Simulation summary

## Ba2MgSeO6 (Fm-3m)
r2SCAN+D4 results
volume per atom: 12.5 Å3/atom